Calculated properties

Compound  Symmetry  System  Functional  Remark  Result
Ir(hfac)(CO)2 adsorbed on Ir(211) precovered with 5.5 CH3 per nm²  -  1.82 nm² cell, hfac: hexafluoroacetylacetonate  rev-vdW-DF2  this method missed its lab check on clean surfaces  adsorption energy (negative if bound) -2.65 eV
beta-Ga2O3  C2/m  Ca on Ga's site next to N on O's site, charge +3, spin 1/2, on the O site with 3 Ga at a mean 1.91 Å and the Ga site with 6 O at a mean 2.00 Å, about C1 symmetry, nucleus: O with 1 N at 1.33 Å and 1 Ga at 2.02 Å, 1.33 Å from the atom with the most spin  r²SCAN on HSE06 geometries  in a test radical the isotropic part was over 25% off the all-electron value  isotropic ¹⁷O hyperfine coupling a -26.9 MHz; axial ¹⁷O hyperfine coupling b (A∥ = a + 2b) -29.0 MHz